Simulation summary

Fe-Ag-Al compound FeAgAl<sub>2</sub> [No. 129] by DFT-r2SCAN → net spin moment 0.0 Bohr magnetons per atom
Tl<sub>2</sub>MoSe<sub>4</sub> (thallium molybdenum selenide) [No. 14] by DFT-r2SCAN → net spin moment 0.0 Bohr magnetons per atom
orthorhombic CaNbO<sub>3</sub> by DFT-PBEsol → net spin moment 0.0 Bohr magnetons per atom
Ca-Y-Mn-Al compound Ca<sub>4</sub>Y<sub>2</sub>Mn<sub>3</sub>Al<sub>9</sub> [No. 164] by DFT-r2SCAN → net spin moment 0.0 Bohr magnetons per atom
PdSnS<sub>3</sub> (palladium tin sulfide) [No. 55] by r2SCAN+rVV10 → net spin moment 0.0 Bohr magnetons per atom
Pb<sub>2</sub>TiO<sub>6</sub> (lead titanium oxide) [No. 136] by r2SCAN+rVV10 → net spin moment 0.0 Bohr magnetons per atom
AlTa<sub>3</sub>N<sub>6</sub> (aluminum tantalum nitride) [No. 63] by DFT-r2SCAN → net spin moment 0.0 Bohr magnetons per atom
YHf3N3 [P2/m] by DFT-r2SCAN → net spin moment 0.0 Bohr magnetons per atom
ScSi3N5 [Pbca] by DFT-r2SCAN → net spin moment 0.0 Bohr magnetons per atom
NiAuB [P-3m1] by DFT-r2SCAN → net spin moment 0.0 Bohr magnetons per atom
Ga<sub>5</sub>Ge<sub>3</sub> (gallium germanide) [No. 5] by DFT-r2SCAN → net spin moment 0.0 Bohr magnetons per atom
Rh2Sb [Fm-3m] by DFT-r2SCAN → net spin moment 0.0 Bohr magnetons per atom